Simulation summary

r2SCAN meta-GGA predicts that SnZnAs2 (space group P-4m2) has a magnetic moment of 0.00 μB/atom.
Measurements on BeSiN2 (wurtzite, P63mc) find a density of 3.24 g/cm³ (calculated from lattice parameters, X-ray). r2SCAN meta-GGA predicts that BeSiN2 (space group Pmc21) has a density of 3.26 g/cm³, an energy above competing phases of -139 meV/atom and a cohesive energy of 5.91 eV/atom.
DD-RSH-CAM with spin-orbit coupling predicts that zinc blende BeSe has a calculated excess of the least direct gap over the band gap by DD-RSH-CAM of 1.99 eV.
r2SCAN meta-GGA gives Tl2TeO4 (space group C2/c) a volume of 17.6 Å³/atom.
r2SCAN meta-GGA predicts that YAuSi (space group P-6m2) has a density of 8.36 g/cm³, an energy above competing phases of 8 meV/atom, a cohesive energy of 4.98 eV/atom and a states at Fermi level of 0.49 per eV per atom.
r2SCAN+D4 predicts that Bi3O2S2Cl (space group I4mm) has a volume of 20.9 Å³/atom.
Measurements on MgBr2 (P-3m1) find a formation enthalpy of -524.3 kJ/mol (hexagonal, 298 K). r2SCAN+rVV10 gives MgBr2 (space group P-3m1) a formation energy of -1.71 eV/atom.
DFT (PBEsol) predicts that ZnLaGeO (space group P4/nmm) has a logarithmic mean energy of the phonons that couple of 9.3 meV, a London penetration depth without defects of 65 nm, a coherence length without defects of 275 nm, a spread of the superconducting gap over the Fermi surface of 35 % and a product of λ and the phonons' mean square energy of 128 meV².
r2SCAN+rVV10 predicts that Li3HSe (space group P63/mmc) has a formation energy of -1.01 eV/atom.
r2SCAN+rVV10 gives PbRhZr (space group P-62m) a formation energy of -0.56 eV/atom.
As measured, ZrNI (FeOCl type, Pmmn) has a density of 5.31 g/cm³ (X-ray density, X-ray powder diffraction). r2SCAN+rVV10 predicts that beta-ZrNI has a density of 6.10 g/cm³, an energy above competing phases of 13 meV/atom and a cohesive energy of 5.73 eV/atom.
DFT (PBEsol) gives BeMgSi (space group P-6m2) a magnetic moment of 0.00 μB/atom.